With PBEsol, we obtain for the band of the C-C stretch of CH bonded to two C and Hf (mixed with the bend of CH bonded to two C and Hf; C-C stretch of CH3 bonded to C; the highest in wavenumber of 3 such; 2 modes per cell) at the reacting site after the step O-H* + Hf(MeCp)2Me(OMe) → O-Hf(MeCp)2(OMe)* + CH4 on alpha-cristobalite SiO₂ (101) surface carrying 4.9 × 10¹⁴ single silanols/cm² (cell area 1.6 nm²) (remark: another conformer than in r2SCAN+rVV10; the product may have lower forms) a mean internuclear distance r of the bonds taking part in the stretch of 1.419 Å.